Computed values

IrSrZn2 in R3m by HSE12s → lowest zone-center optical phonon frequency (negative if imaginary) 64.91 cm^-1
C6Nb2Ta3Ti in P3m1 by AM05 → DOS within ~0.4 eV of E_F 0.321 states/eV per atom
Ba2ZnCuAl6 in R-3m by PET-OMat-S (machine-learned potential) → atomic volume 23.4 Å³/atom
Br2Cl2Cu2KTl in C2 by r2SCAN meta-GGA → atomic volume 29.0 Å³/atom
SrMg2InGa in Fmm2 by DFT-LDA → DOS within ~0.4 eV of E_F 0.483 states/eV per atom
AlIrO4 in I4_1md by SevenNet-l3i5 (machine-learned potential) (remark: without LO-TO splitting) → top zone-centre optical mode 792 cm^-1
Ag10InSn in C2/m, (001) biaxial strain, ε = -3% by HSE06 hybrid DFT → theoretical E_gap 0.00 eV
titanium disulfide in R-3m, in the unit cell of HfS2 by rVV10 → theoretical minimum direct band gap 0.369 eV
As2In4PSb in P-4m2 by PET-OMat-S (machine-learned potential) → atomic volume 30.4 Å³/atom
SrCd3C4N8 in R-3m by DFT (PBEsol) → incompressibility 87 GPa
CdSe3Zn2 in Imm2, at 1 GPa by HSE06 hybrid DFT → theoretical E_gap 2.03 eV
B6MgY2 in P6/mmm by PET-MAD-S 1.6 (machine-learned potential) (remark: without LO-TO splitting) → top zone-centre optical mode 618 cm^-1
PtW in Pmma by DFT (PBEsol) → atomic volume 15.1 Å³/atom
Hf2CuRh in P4/mmm by DFT (PBEsol) → incompressibility 165 GPa
AsCa2MgSb in Cmc2_1 by DFT (PBEsol) → directionally averaged hole effective mass (harmonic mean) 0.256 m₀, polycrystalline shear modulus in the Voigt-Reuss-Hill approximation 28.73 GPa, polycrystalline Young's modulus (Hill) 70.41 GPa, Poisson's ratio ν_H in the Hill approximation 0.225, polycrystalline longitudinal sound velocity 4.626 km/s
ordered Cd0.25Zn0.75Te in P-4m2, (001) biaxial strain, ε = -0.8% by r2SCAN meta-GGA → energy difference ΔE with respect to the unstrained lattice 0.737 meV/atom, mean in-plane stress σ_∥ (positive = tensile) -0.492 GPa
thortveitite-type cadmium pyrovanadate by SCAN+rVV10 → theoretical E_gap 2.77 eV
AgCs5O2Te in P4/mmm by GAM → polycrystalline shear modulus in the Voigt-Reuss-Hill approximation 5.94 GPa, polycrystalline Young's modulus (Hill) 15.79 GPa, elastic stiffness constant C11 26.01 GPa, elastic stiffness constant C12 7.84 GPa, elastic stiffness constant C13 11.78 GPa, elastic stiffness constant C33 23.33 GPa
HfIr2Ta in Pm by DFT-LDA → DOS within ~0.2 eV of E_F 0.562 states/eV per atom, mean Fermi speed 4.121 10⁵ m/s
orthorhombic lanthanum yttrium oxide in Pnma, at 6 GPa by DFT (PBEsol) → theoretical E_gap 4.40 eV
Mg4O8SiSn in I-4 by r2SCAN meta-GGA → heat of formation -2.64 eV/atom
BiCu2O6Y in R3 by DFT (PBEsol) → atomic volume 11.1 Å³/atom
CrNb2Ru in Fm-3m by PBEsol+SOC → DOS within ~0.2 eV of E_F 0.494 states/eV per atom
InGa3Sb4 in R3m by DFT-LDA → incompressibility 52 GPa
B3Nb in R-3m by HSE06 hybrid DFT → elastic stiffness constant C33 427.8 GPa, elastic stiffness constant C44 194.9 GPa, Poisson's ratio ν_H in the Hill approximation 0.182, polycrystalline longitudinal sound velocity 9.914 km/s, transverse acoustic velocity v_T in polycrystalline form 6.180 km/s, Debye temperature derived from elastic moduli 947.0 K
titanium arsenide in P6_3/mmc, at 2.5 GPa by r2SCAN meta-GGA → theoretical E_gap 0.00 eV
Bi3BrO4 in P4/mmm by BEEF-vdW (remark: without LO-TO splitting) → top zone-centre optical mode 470 cm^-1
AuTi3 in I4/mmm by r2SCAN meta-GGA → DOS within ~0.2 eV of E_F 1.293 states/eV per atom, orientationally averaged unscreened plasma frequency 3.744 eV, Drude plasma frequency for light polarized in the basal plane 4.149 eV, ħω_p,c 2.761 eV, direction-averaged ρλ 9.630 10⁻¹⁶ Ω m², resistivity–mean free path product in the basal plane 8.267 10⁻¹⁶ Ω m²
lithium thioindate in Pmn2_1 by DFT (PBEsol) → m_e* 0.25 m₀
CdHg2Te4Zn in P3m1 by DFT (PBEsol) → polycrystalline shear modulus in the Voigt-Reuss-Hill approximation 14.96 GPa, polycrystalline Young's modulus (Hill) 40.18 GPa, elastic stiffness constant C11 62.01 GPa, elastic stiffness constant C12 34.42 GPa, elastic stiffness constant C13 28.27 GPa, elastic stiffness constant C33 79.13 GPa
Ga2P2Sr in P6_3/mmc by r2SCAN meta-GGA → heat of formation -0.78 eV/atom
AuPt in P4/nmm by MACE-MPA-0 (machine-learned potential) → total energy with respect to the CuPt structure type -4.33 meV/atom